Calculations on a (001) film of RuNiSi (about 10 Å thick (on the ordered crystal's own axes), with Co for the outermost Ni) with HSE06 hybrid DFT yield a total magnetic moment per atom of 0.37 Bohr magnetons per atom.
With r2SCAN meta-GGA, we obtain for ordered Ga0.75Al0.25As in Cm a lattice parameter a of 14.88 Å, a lattice constant b of 3.999 Å, a c of 6.920 Å and a β (conventional cell) of 117.7 degrees.
With r2SCAN meta-GGA, we obtain for Hf-site Ti (Ti_Hf) in Fe4HfMo in F-43m (1/4 substitution) (remark: doubtful) a lattice parameter a of 6.891 Å, an average distance from the impurity site to the 16 nearest atoms of 2.867 Å and a change in average atomic volume of -1.221 %.
Calculations on AsMgRu in P4/nmm with SG4 yield a DOS within ~0.4 eV of EF of 0.491 states/eV per atom.